Task: estimate the r²SCAN+rVV10 result for KScSe2 (space group R-3m, No. 166).
Answer: K 3p PDOS per atom integrated over occupied states 6.0, normalized first moment of the occupied K 3p projected density of states about the VBM -13.58 eV, Sc 3d PDOS per atom integrated over occupied states 1.6, Se 4p PDOS per atom integrated over occupied states 5.0 and normalized first moment of the occupied Se 4p projected density of states about the VBM -1.98 eV

Q: What does r²SCAN give for Ba2In4Ga3Sn (space group P-4m2, No. 115)?
A: The Sn 5p PDOS per atom integrated over occupied states is 2.7 and the Sn 5p-band center vs. EF (occupied states) is -3.15 eV.

Task: estimate the r²SCAN result for AsP2BrO8 (space group C2/m).
Answer: Br 4p PDOS per atom integrated over occupied states 4.5, normalized first moment of the occupied Br 4p projected density of states about the VBM -1.15 eV, O 2p PDOS per atom integrated over occupied states 4.8 and normalized first moment of the occupied O 2p projected density of states about the VBM -4.41 eV

Q: What does r²SCAN+rVV10 give for Cs2Au2UTe4 (space group C2/m, No. 12)?
A: The Cs 5p PDOS per atom integrated over occupied states is 6.0, the Cs 5p-band center vs. EF (occupied states) is -9.00 eV, the Au 5d PDOS per atom integrated over occupied states is 9.7, the Au 5d-band center vs. EF (occupied states) is -4.32 eV, the U 6d PDOS per atom integrated over occupied states is 2.5 and the U 5f PDOS per atom integrated over occupied states is 3.0.

Q: What does r²SCAN give for Na2TiOS2 (space group P2_1/c, No. 14)?
A: The Ti 3d PDOS per atom integrated over occupied states is 2.4, the normalized first moment of the occupied Ti 3d projected density of states about the VBM is -2.62 eV, the O 2p PDOS per atom integrated over occupied states is 4.9, the normalized first moment of the occupied O 2p projected density of states about the VBM is -3.65 eV, the S 3p PDOS per atom integrated over occupied states is 5.0 and the normalized first moment of the occupied S 3p projected density of states about the VBM is -1.07 eV.

Task: estimate the r²SCAN result for Ta5Ga2As (space group Fmmm, No. 69).
Answer: As 4s PDOS per atom integrated over occupied states 1.4, As 4s-band center vs. EF (occupied states) -12.72 eV, As 4p PDOS per atom integrated over occupied states 3.5 and As 4p-band center vs. EF (occupied states) -5.02 eV

Task: estimate the r²SCAN+rVV10 result for V4SiTe8 (space group F-43m, No. 216).
Answer: V 3d PDOS per atom integrated over occupied states 3.9, V 3d-band center vs. EF (occupied states) -1.65 eV, Si 3p PDOS per atom integrated over occupied states 2.5, Te 5s PDOS per atom integrated over occupied states 1.8, Te 5s-band center vs. EF (occupied states) -11.46 eV and Te 5p PDOS per atom integrated over occupied states 4.4

Q: What does r²SCAN+U give for pseudobrookite Fe2TiO5?
A: The Fe 3d PDOS per atom integrated over occupied states is 5.6, the normalized first moment of the occupied Fe 3d projected density of states about the VBM is -5.59 eV, the Ti 3d PDOS per atom integrated over occupied states is 1.9, the normalized first moment of the occupied Ti 3d projected density of states about the VBM is -3.53 eV, the O 2p PDOS per atom integrated over occupied states is 5.1 and the normalized first moment of the occupied O 2p projected density of states about the VBM is -2.86 eV.

Q: What does r²SCAN give for AuAlCr4S8 (space group F-43m, No. 216)?
A: The Au 5d PDOS per atom integrated over occupied states is 9.5, the normalized first moment of the occupied Au 5d projected density of states about the VBM is -3.30 eV, the Al 3p PDOS per atom integrated over occupied states is 1.6, the Cr 3d PDOS per atom integrated over occupied states is 4.7, the normalized first moment of the occupied Cr 3d projected density of states about the VBM is -2.21 eV and the S 3p PDOS per atom integrated over occupied states is 4.7.

Q: What does r²SCAN+rVV10 give for Ba2HgBiP (space group P21/m)?
A: The Ba 5p PDOS per atom integrated over occupied states is 6.0, the normalized first moment of the occupied Ba 5p projected density of states about the VBM is -13.80 eV, the Hg 5d PDOS per atom integrated over occupied states is 9.9, the normalized first moment of the occupied Hg 5d projected density of states about the VBM is -7.70 eV, the Bi 6s PDOS per atom integrated over occupied states is 1.9 and the normalized first moment of the occupied Bi 6s projected density of states about the VBM is -10.76 eV.

Q: What does r²SCAN+rVV10 give for CsRbGeI4 (space group I4mm, No. 107)?
A: The Ge 4p PDOS per atom integrated over occupied states is 1.9, the I 5p PDOS per atom integrated over occupied states is 5.4 and the normalized first moment of the occupied I 5p projected density of states about the VBM is -2.17 eV.

Q: What does r²SCAN give for RaUSi2O8 (space group Cmcm, No. 63)?
A: The O 2p PDOS per atom integrated over occupied states is 4.9 and the normalized first moment of the occupied O 2p projected density of states about the VBM is -2.29 eV.